[HSE06 hybrid DFT] Sc4Sb2PS (P2/m), S_P (q = 0), 32-atom simulation cell: electronic density of states near the Fermi level (within about 0.4 eV) = 0.302 states/eV per atom
[DFT-LDA] TiTaNi2Si4 (Pmm2): electronic density of states near the Fermi level (within about 0.4 eV) = 0.603 states/eV per atom
[optB88-vdW] Cu3Ga (Pmmn): electronic density of states near the Fermi level (within about 0.4 eV) = 0.289 states/eV per atom
[DFT (PBEsol)] Ti8C5 (R-3m): electronic density of states near the Fermi level (within about 0.4 eV) = 0.501 states/eV per atom
[DFT (PBEsol)] W2MoCrN4 (P-6m2), C_i (q = 0), 32-atom simulation cell: electronic density of states near the Fermi level (within about 0.4 eV) = 0.493 states/eV per atom
[HSE06 hybrid DFT] Sr5Al5Sn (P-6m2), B_i (q = 0), 44-atom simulation cell: electronic density of states near the Fermi level (within about 0.4 eV) = 0.275 states/eV per atom
[HSEsol] Y8GeP3Te4 (R-3m): electronic density of states near the Fermi level (within about 0.4 eV) = 0.278 states/eV per atom
[HSE06 hybrid DFT] Ba8Pt2Pd3 (C2/m), Pd_Pt (q = 0), 26-atom simulation cell: electronic density of states near the Fermi level (within about 0.4 eV) = 0.453 states/eV per atom
[r2SCAN meta-GGA] ScPdIn5 (P4/mmm), Ta_Sc, 1 of 4 replaced: electronic density of states near the Fermi level (within about 0.4 eV) = 0.415 states/eV per atom
[DFT-LDA] Ca2Pt7GaSi3 (I-4m2), V_Pt (q = 0) (site 2 of 4), 26-atom simulation cell: electronic density of states near the Fermi level (within about 0.4 eV) = 0.301 states/eV per atom
[AM05] IrRhCuSi (F-43m): electronic density of states near the Fermi level (within about 0.4 eV) = 0.440 states/eV per atom
[r2SCAN+SOC] Ag2SnBiTe4 (P2/m), Sb_Bi, 1 of 4 replaced: electronic density of states near the Fermi level (within about 0.4 eV) = 0.301 states/eV per atom
[DFT-LDA] Mg2Pt3Si (R-3m), V_Mg (q = 0), 24-atom simulation cell: electronic density of states near the Fermi level (within about 0.4 eV) = 0.277 states/eV per atom
[r2SCAN+D3(BJ)-ATM] Y5Ge3C (P63/mcm): electronic density of states near the Fermi level (within about 0.4 eV) = 0.481 states/eV per atom
[DFT (PBEsol)] TiPtCuAl (F-43m): electronic density of states near the Fermi level (within about 0.4 eV) = 0.434 states/eV per atom
[DFT (PBEsol)] ZrTiMo2Si4 (Pmm2), Ta_Zr, 1 of 4 replaced: electronic density of states near the Fermi level (within about 0.4 eV) = 0.582 states/eV per atom
[HSE06 hybrid DFT] Mo5Ag2 (I4/mmm) (remark: doubtful: the cell's symmetry or starting geometry may have kept it from a lower structure): electronic density of states near the Fermi level (within about 0.4 eV) = 0.646 states/eV per atom
[DFT (PBEsol)] Y2CuTe (P21/m): electronic density of states near the Fermi level (within about 0.4 eV) = 0.721 states/eV per atom
[DFT (PBEsol)] Mg14CrGa (P-6m2), Ga_i (q = 0), 32-atom simulation cell: electronic density of states near the Fermi level (within about 0.4 eV) = 0.423 states/eV per atom, DOS spin polarization near E_F = -7.80 %
[r2SCAN+SOC] Hf3C2Sb (P63/mmc), neutral C interstitial, 36-atom cell: electronic density of states near the Fermi level (within about 0.4 eV) = 0.292 states/eV per atom
[optB86b-vdW] Sc3RuAl2 (P4/mmm), Ni substituting for Ru, 1 in 4: electronic density of states near the Fermi level (within about 0.4 eV) = 0.472 states/eV per atom
[BLYP] Y5NiPb3 (P63/mcm), Pb_Y (q = 0) (8-fold site), 36-atom simulation cell: electronic density of states near the Fermi level (within about 0.4 eV) = 0.718 states/eV per atom
[DFT-LDA] Ag5Pb2O6 (P-31m): electronic density of states near the Fermi level (within about 0.4 eV) = 0.112 states/eV per atom
[HSE06 hybrid DFT] Sr2Pt4AlSi3 (P-4m2), V_Pt (q = 0) (site 3 of 3), 30-atom simulation cell: electronic density of states near the Fermi level (within about 0.4 eV) = 0.356 states/eV per atom
[HSEsol] Ag4Cu5 (Cm), Pd_Cu (site 2 of 5), 1 of 20 replaced: electronic density of states near the Fermi level (within about 0.4 eV) = 0.236 states/eV per atom
[HSE06 hybrid DFT] Sr2Pt6BSb (R-3m), C_B, 1 of 4 replaced (remark: doubtful): electronic density of states near the Fermi level (within about 0.4 eV) = 0.267 states/eV per atom
[HISS] Ti2PdSi2 (P4/mbm), neutral Si-on-Pd antisite, 30-atom cell: electronic density of states near the Fermi level (within about 0.4 eV) = 0.398 states/eV per atom
[r2SCAN meta-GGA] NiNb2S6 (C2/m), S_i (q = 0), 27-atom simulation cell: electronic density of states near the Fermi level (within about 0.4 eV) = 0.206 states/eV per atom
[r2SCAN meta-GGA] Ti4SnC2P (P-6m2): electronic density of states near the Fermi level (within about 0.4 eV) = 0.368 states/eV per atom
[HSE06 hybrid DFT] Zr3C2Si (P63/mmc): electronic density of states near the Fermi level (within about 0.4 eV) = 0.250 states/eV per atom
[N12] Mg5ZnGa2 (P63/mmc), In substituting for Zn, 1 in 6 (remark: doubtful): electronic density of states near the Fermi level (within about 0.4 eV) = 0.293 states/eV per atom
[HSE06 hybrid DFT] In7Al (Fm-3m), Cd substituting for In (next to 12 In), 1 in 28 (remark: doubtful): electronic density of states near the Fermi level (within about 0.4 eV) = 0.525 states/eV per atom